Calculated properties

AlAsPSc in P3m1, trigonal by GGA-PBEsol → direction-averaged hole mass m_h (harmonic mean) 0.391 m₀, VRH shear modulus G 13.76 GPa, aggregate Young's modulus Y (VRH) 38.65 GPa, C11 93.43 GPa, C12 51.28 GPa